Computed values

Q: What does DFT (r2SCAN) give for PtPbO₂ in #74?
A: The density is 11.69 g/cm³, the energy above competing phases is 10 meV/atom and the cohesive energy is 4.45 eV/atom.

Q: What does DFT (r2SCAN) give for RbAlSi2O6 in P21?
A: The density is 2.83 g/cm³, the energy above competing phases is 49 meV/atom and the cohesive energy is 6.07 eV/atom.

Q: What does r²SCAN+U give for AlTiO3 in Pnma?
A: The density is 4.54 g/cm³ and the energy above competing phases is 66 meV/atom.

Q: What does DFT (r2SCAN) give for PtBa₂K₂ in #164?
A: The density is 3.18 g/cm³, the energy above competing phases is 8 meV/atom, the cohesive energy is 2.72 eV/atom and the states at Fermi level is 0.63 per eV per atom.

Q: What does r²SCAN+rVV10 give for Pb₂NaSbTe₄ in #65?
A: The density is 6.73 g/cm³, the energy above competing phases is 13 meV/atom and the cohesive energy is 3.02 eV/atom.

Q: What does r²SCAN+rVV10 give for Cu₃K₂CsAs₂ in #166?
A: The density is 4.53 g/cm³, the energy above competing phases is -16 meV/atom and the cohesive energy is 3.04 eV/atom.

Q: What does DFT (r2SCAN) give for PbHg in #123?
A: The density is 12.34 g/cm³, the energy above competing phases is 41 meV/atom, the cohesive energy is 1.60 eV/atom and the states at Fermi level is 0.46 per eV per atom.

Task: estimate the DFT (r2SCAN) result for AlZnRh₂ in #225.
Answer: density 9.37 g/cm³, energy above competing phases 6 meV/atom, cohesive energy 4.84 eV/atom and states at Fermi level 0.26 per eV per atom